Calculated properties

bixbyite In2O3 (Ia-3), interstitial H, charge +1, C1 symmetry, local vibrational mode: the 2nd highest of 4, a bend or wag of H across its bond to O; HSE06 at r2SCAN's lattice; mode frequency (harmonic) 1036 cm-1
β-silicon nitride, C_Si–H_i, charge -3, C1 symmetry, local vibrational mode: the 2nd highest of 3 found about its light atoms, a bend or wag of H across its bond to C; RPBE at r2SCAN's lattice (remark: further local modes may be missing); mode frequency (harmonic) 1384 cm-1
uncovered (111) face of copper, band of the antisymmetric C-H stretch of CH2 bonded to C and S (mixed with the antisymmetric C-H stretch of CH3 bonded to C; one mode per cell) at the reacting site after the step EtSH → SEt* + H* (EtSH dissociates at a bond to H), A_cell = 0.9 nm²; r2SCAN+rVV10 (remark: such values missed their lab check in r2SCAN+rVV10; the product may have lower forms); harmonic normal-mode frequency 3076 cm-1; Morse-corrected vibrational frequency 2945 cm-1; ν̃_harm with H replaced by ²H 2276 cm-1
α-alumina (R-3c, no. 167), C_Al–C_Al, charge -4, C1 symmetry, local vibrational mode: the 5th highest of 5, mostly of atoms other than the defect's C and C; r2SCAN meta-GGA (remark: its lab check passed, but had no case like this); mode frequency (harmonic) 934 cm-1; harmonic vibrational frequency with carbon-13 substituted for both of the defect's carbon-12 atoms 931 cm-1
H-terminated Ge(100)-(2×1) (one H per dimer atom), band of the bend of GeH bonded to three Ge (6 modes per cell) at the reacting site before the step Ge-H* + MoO2Cl2 → Ge-MoO2Cl* + HCl, A_cell = 1.3 nm²; rev-vdW-DF2; mean harmonic wavenumber weighted by IR intensity 516 cm-1
hydroxylated monoclinic HfO2(001) (bridging OH density 7.6 nm⁻²), band of the bend of OH bonded to two Hf (the highest in wavenumber of 3 such; 2 modes per cell) at the reacting site before the step O-H* + SiMe3(NMe2) → O-SiMe3* + HNMe2, A_cell = 1.1 nm²; rev-vdW-DF2 (remark: such values missed their lab check in r2SCAN+rVV10); mean harmonic wavenumber weighted by IR intensity 1106 cm-1
baddeleyite (zirconia), point defect H_i, charge -1, C1 symmetry, local vibrational mode: the 3rd highest of 3; r2SCAN meta-GGA; mode frequency (harmonic) 970 cm-1
α-cristobalite SiO2(101) with 4.9 single silanols per nm², band of the antisymmetric N-H stretch of NH2 bonded to Hf (one mode per cell) at the reacting site after the step O-HfCl3* + NH3 → O-HfCl2(NH2)* + HCl (earlier: HfCl4 binds at O-H and loses Cl as HCl), 1.6 nm² cell; DFT (PBEsol) (remark: such values missed their lab check in r2SCAN+rVV10; the product may have lower forms); harmonic normal-mode frequency 3479 cm-1
gaseous SiClBr2, name: dibromochlorosilyl radical; ωB97X-D3(BJ); harmonic wavenumber of normal mode 1 of 6 in order of increasing frequency 110 cm-1; harmonic wavenumber of normal mode 2 of 6 in order of increasing frequency 133 cm-1; harmonic wavenumber of normal mode 3 of 6 in order of increasing frequency 192 cm-1; harmonic wavenumber of normal mode 4 of 6 in order of increasing frequency 387 cm-1; harmonic wavenumber of normal mode 5 of 6 in order of increasing frequency 493 cm-1; harmonic wavenumber of normal mode 6 of 6 in order of increasing frequency 578 cm-1
(0001) surface of GaN with three quarters of the outermost gallium atoms bonded to OH and the remainder to H2O, band of the bend of OH bonded to Ga (the lower in wavenumber of 2 such; 2 modes per cell), A_cell = 1.0 nm²; rev-vdW-DF2 (remark: the slab has an unscreened polarization field); mean harmonic wavenumber weighted by IR intensity 874 cm-1
otherwise H-passivated Si(001)-(2×1) surface, band of the Si-Si stretch of SiH3 bonded to Si (one mode per cell) at the reacting site after the step Si2H6(g) → Si2H5* + H* (at the two atoms of one dimer (bare Si and bare Ge)), A_cell = 2.4 nm²; DFT (PBEsol) (remark: the product may have lower forms); harmonic normal-mode frequency 431 cm-1
AlN(10-10), with one NH2 on each top Al and one H on each top N, band of the umbrella of CH3 bonded to N (3 modes per cell) at the reacting site after the step N-H* + Hf(NEtMe)4 → N-Hf(NEtMe)3* + HNEtMe, 0.9 nm² cell; DFT (PBEsol) (remark: the product may have lower forms); mean harmonic wavenumber weighted by IR intensity 1368 cm-1
4H-SiC (P63mc), Al on Si's site next to interstitial C, 4H polytype, charge -1, Cs symmetry, local vibrational mode: the 2nd highest of 2, in a phonon gap; HSE06 at r2SCAN's lattice (remark: its lab check passed, but had no case like this); mode frequency (harmonic) 661 cm-1
gaseous TaOBr⁺, doublet, cation of: bromooxotantalum; ωB97X-D3(BJ); harmonic wavenumber of normal mode 1 of 3 in order of increasing frequency 205 cm-1; harmonic wavenumber of normal mode 2 of 3 in order of increasing frequency 330 cm-1; harmonic wavenumber of normal mode 3 of 3 in order of increasing frequency 1107 cm-1
otherwise H-covered Si0.5Ge0.5(001)-2×1, band of the symmetric Si-H stretch of SiH3 bonded to Si (2 modes per cell) at the reacting site after the step Si2H6(g) → SiH3* + SiH3* (at the two atoms of one dimer (bare Si and bare Si)), 2.5 nm² cell; rev-vdW-DF2 (remark: the product may have lower forms); mean harmonic wavenumber weighted by IR intensity 2124 cm-1
gaseous BH2Br⁺, doublet, cation of: bromoborane; ωB97X-D3(BJ); harmonic wavenumber of normal mode 1 of 6 in order of increasing frequency 398 cm-1; harmonic wavenumber of normal mode 2 of 6 in order of increasing frequency 571 cm-1; harmonic wavenumber of normal mode 3 of 6 in order of increasing frequency 848 cm-1; harmonic wavenumber of normal mode 4 of 6 in order of increasing frequency 969 cm-1; harmonic wavenumber of normal mode 5 of 6 in order of increasing frequency 2537 cm-1; harmonic wavenumber of normal mode 6 of 6 in order of increasing frequency 2667 cm-1
gaseous SnOI, name: iodooxotin; ωB97X-D3(BJ); harmonic wavenumber of normal mode 1 of 3 in order of increasing frequency 97 cm-1; harmonic wavenumber of normal mode 2 of 3 in order of increasing frequency 216 cm-1; harmonic wavenumber of normal mode 3 of 3 in order of increasing frequency 576 cm-1
hydroxylated wurtzite ZnO(0001), with 5.6 bridging OH per nm², band of the Mo-O stretch of OH bonded to Mo and Zn (mixed with the skeletal bend at Zn bonded to four O; bend of OH bonded to three Zn; one mode per cell) at the reacting site after the step O-H* + MoO2Cl2 → O-MoO2Cl* + HCl, 1.1 nm² cell; rev-vdW-DF2 (remark: such values missed their lab check in r2SCAN+rVV10; the slab has an unscreened polarization field; the product may have lower forms); harmonic normal-mode frequency 467 cm-1
gaseous Co(NO)⁺, doublet, cation of: nitrosylcobalt; ωB97X-D3(BJ); harmonic wavenumber of normal mode 1 of 4 in order of increasing frequency 111 cm-1; harmonic wavenumber of normal mode 2 of 4 in order of increasing frequency 250 cm-1; harmonic wavenumber of normal mode 3 of 4 in order of increasing frequency 372 cm-1; harmonic wavenumber of normal mode 4 of 4 in order of increasing frequency 2083 cm-1
2H-tungsten diselenide (P63/mmc, no. 194), P_Se–H_i, 2H polytype, at the measured lattice, charge 0, C3v symmetry, local vibrational mode: the highest of 4, mainly a stretch of P-H; RPBE; mode frequency (harmonic) 2381 cm-1
molybdenite (molybdenum disulfide) (P63/mmc, no. 194), H_i–H_i, 2H polytype, at the measured lattice, charge 0, Ci symmetry, local vibrational mode: the 3rd highest of 4, mainly a rattling of the whole H2 molecule; HSE06 hybrid DFT; mode frequency (harmonic) 640 cm-1